DFT results

intermetallic PaIrAl5 (No. 123) by DFT-r2SCAN -> nearest neighbours (Ir–Al) 2.54 Å, nearest neighbours (Al–Al) 2.69 Å, nearest neighbours (Pa–Al) 3.01 Å
ScSeCl (No. 59) by r2SCAN+rVV10 -> nearest neighbours (Sc–Cl) 2.50 Å, nearest neighbours (Sc–Se) 2.68 Å
C12H10CoN2O6 (No. 15) by r2SCAN+rVV10 -> nearest neighbours (H–O) 0.98 Å, nearest neighbours (H–C) 1.08 Å, nearest neighbours (C–O) 1.26 Å, nearest neighbours (N–C) 1.33 Å, nearest neighbours (C–C) 1.38 Å, nearest neighbours (N–Co) 2.06 Å
rubidium thallium uranium iodide RbTl2UI8 (No. 2) by r2SCAN+U -> nearest neighbours (U–I) 2.91 Å, nearest neighbours (Tl–I) 3.20 Å, nearest neighbours (Rb–I) 3.70 Å
HfMo2 (P63/mmc) by DFT-r2SCAN -> nearest neighbours (Mo–Mo) 2.63 Å, nearest neighbours (Hf–Mo) 3.09 Å
rubidium cadmium bromide Rb2Cd3Br8 (No. 12) by r2SCAN+rVV10 -> nearest neighbours (Cd–Br) 2.74 Å, nearest neighbours (Rb–Br) 3.33 Å
intermetallic TiCo6Ga (No. 123) by DFT-r2SCAN -> nearest neighbours (Co–Co) 2.52 Å, nearest neighbours (Co–Ga) 2.52 Å, nearest neighbours (Ti–Co) 2.55 Å
cesium osmium fluoride CsOsF6 (No. 148) by DFT-r2SCAN -> nearest neighbours (Os–F) 1.89 Å, nearest neighbours (Cs–F) 3.11 Å
intermetallic CoNi2Rh (No. 40) by DFT-r2SCAN -> nearest neighbours (Co–Ni) 2.48 Å, nearest neighbours (Ni–Ni) 2.48 Å, nearest neighbours (Co–Rh) 2.54 Å
niobium nickel silicide NbNi14Si (No. 123) by DFT-r2SCAN -> nearest neighbours (Ni–Ni) 2.44 Å, nearest neighbours (Ni–Si) 2.48 Å, nearest neighbours (Nb–Ni) 2.49 Å
CoAuTe4 (C2/m) by r2SCAN+rVV10 -> nearest neighbours (Co–Te) 2.53 Å, nearest neighbours (Au–Te) 2.70 Å
thorium aluminum carbide Th3Al2C2 (No. 139) by DFT-r2SCAN -> nearest neighbours (Al–C) 2.05 Å, nearest neighbours (Th–C) 2.47 Å, nearest neighbours (Th–Al) 3.28 Å